Within r2SCAN meta-GGA, Na3VO4 [Pmn21] is found to have a self-trapping energy of the electron polaron of 0.93 eV, an electron polaron level below the CBM of 1.98 eV and an energy level below the CBM of an electron self-trapped on V of 1.98 eV. Within r2SCAN meta-GGA, Li2MoO4 [R-3] is found to have a self-trapping energy of the electron polaron of 0.97 eV, an electron polaron level below the CBM of 2.08 eV and an energy level below the CBM of an electron self-trapped on Mo of 2.08 eV. Within r2SCAN meta-GGA, Na2MoO4 [C2/c] is found to have a self-trapping energy of the electron polaron of 0.89 eV, an electron polaron level below the CBM of 2.05 eV and an energy level below the CBM of an electron self-trapped on Mo of 2.05 eV.